DFT results

Q: What does HSE06@PBE give for a two-dimensional (2D) nanosheet of MoSeTe (P63mc) (1 layer thick)?
A: The computed bandgap is 1.84 eV.

Q: What does SevenNet-l3i5 (machine-learned potential) give for LuGaB4 (Cmmm)?
A: The heat of formation is -0.34 eV/atom.

Task: estimate the HSE06@PBE result for a sheet of 2H-WTe2 (P63/mmc) (3 layers).
Answer: electron affinity (EA) 3.42 eV

Q: What does PBEsol give for a (110)-oriented NiAg2Al5 surface (Pmm2) (9.3 Å thick)?
A: The D(E) averaged from about 0.2 eV below to about 0.2 eV above E_F is 0.337 states/eV per atom.

Task: estimate the BLYP result for a (010)-oriented MgSi surface (P-1) (17.3 Å thick).
Answer: D(E) averaged from about 0.2 eV below to about 0.2 eV above E_F 0.296 states/eV per atom

Task: estimate the SevenNet-l3i5 (machine-learned potential) result for α-Bi2O3.
Answer: heat of formation -1.22 eV/atom
In the lab, Bi2O3 (P21/c) shows a formation enthalpy of -577 kJ/mol (298 K).

Q: What does MACE-MPA-0 (machine-learned potential) give for a P_N center (next to 6 Nb) in ordered Ta0.25Nb0.75N (Cm) (1 in every 12 substituted)?
A: The ΔE_sub is 2.56 eV.

Q: What does PBE+D3(BJ) give for SnGeSSe3 (Cm)?
A: The heat of formation is -0.29 eV/atom.

Q: What does PBEsol give for rock salt LiF?
A: The a is 4.003 Å, the density ρ is 2.686 g/cc, the avg. NN distance r_NN is 2.002 Å and the shortest interatomic contact is 2.002 Å.
Experiment gives it a = 4.02 Å (sodium chloride structure, 298 K) and a density of 2.64 g/cm³ (cubic, 298 K).

Task: estimate the r2SCAN result for a (010)-oriented ordered W0.25Mo0.75 surface (Cmmm) (11.1 Å thick) (remark: doubtful).
Answer: D(E) averaged from about 0.2 eV below to about 0.2 eV above E_F 0.632 states/eV per atom

Task: estimate the PBE result for a (11-20)-oriented ordered Cd0.5Hg0.5Te surface (P3m1) (4.6 Å thick).
Answer: computed smallest valence-to-conduction band gap at the same k-point 2.135 eV

Q: What does WC give for a (10-11)-oriented Al surface (R-3m) (5.8 Å thick) (remark: doubtful: it includes the strain energy of another functional's geometry)?
A: The surface energy is 0.75 J/m2.
Experiment gives Al (fcc, Fm-3m) a mean surface energy of 1.169 J/m² (polycrystal, ultrasonic measurement).

Task: estimate the PBEsol result for a (11-20)-oriented LaHg2 surface (P6/mmm) (12.5 Å thick).
Answer: WF 3.92 eV

Q: What does LDA give for TiCo2Hg (Fm-3m) (remark: doubtful: it includes the strain energy of another functional's geometry)?
A: The heat of formation is -0.11 eV/atom.

Q: What does PBEsol give for a V_H^0 center in Th2AlH4 (I4/mcm) (supercell size: 42 atoms)?
A: The D(E) averaged from about 0.4 eV below to about 0.4 eV above E_F is 0.330 states/eV per atom.

Task: estimate the PBEsol result for a (11-20)-oriented NiCuSb2 surface (P-3m1) (8.1 Å thick).
Answer: surface energy 0.95 J/m2

Q: What does PBEsol+U give for the (001) surface of rutile MnF2 (P42/mnm) (6.6 Å film) (remark: not the ground state)?
A: The largest single-site spin moment (m_max) is 4.759 Bohr magnetons.

Q: What does r2SCAN give for a V_In^0 center (next to 1 As and 3 Sb) in In3NAsSb (P3m1) (supercell size: 24 atoms)?
A: The D(E) averaged from about 0.4 eV below to about 0.4 eV above E_F is 0.277 states/eV per atom.

Task: estimate the PBE result for a Ta_i^0 center in TaWMo2S8 (Pmm2) (24-atom cell, chemical potentials of the pure elements) (remark: doubtful: it includes the strain energy of another functional's geometry).
Answer: defect formation enthalpy ΔH_f 0.20 eV

Q: What does r2SCAN give for Fe2As (P-62m)?
A: The net magnetization is 1.48 Bohr magnetons per atom.

Task: estimate the PBE result for a (11-20)-oriented InAlO3 surface (R3c) (10.4 Å thick).
Answer: ionization energy 6.60 eV

Q: What does PBE give for a (100)-oriented Ru2IrCo surface (I4/mmm) (5.6 Å thick)?
A: The avg. NN distance r_NN is 2.566 Å, the distance between the top and bottom atomic planes of the slab is 3.649 Å and the shortest interatomic contact is 2.526 Å.

Q: What does PBE give for Mo2Fe (Fmmm)?
A: The a is 3.145 Å, the unit-cell parameter b is 4.278 Å, the unit cell dimension c is 12.90 Å, the density ρ is 9.480 g/cc, the avg. NN distance r_NN is 2.611 Å and the shortest interatomic contact is 2.611 Å.

Q: What does PBE+D3 give for a Si_Ga center in 3C-GaP (x_Si = 25%) (remark: doubtful)?
A: The cell spin magnetic moment is 0.000 Bohr magnetons and the largest single-site spin moment (m_max) is 0.000 Bohr magnetons.